Calculated properties

r2SCAN gives Co replacing Zn (site 4 of 7) in ordered Mg$_{0.125}$Zn$_{0.875}$O (R3m, No. 160) (1 in every 21 substituted) a M$_{tot}$ per cell of 3 μB and a largest single-site spin moment (m$_{max}$) of 2.500 μB. r2SCAN predicts that a neutral Ag monovacancy in AgZn$_{5}$Ga$_{4}$ (R$\bar{3}$m, No. 166) (40-atom host supercell) (remark: doubtful: the cell, or its vacuum, may be too small for this result) has an avg. 1NN radial relaxation around the defect (+ outward, − inward) of -0.079 Å.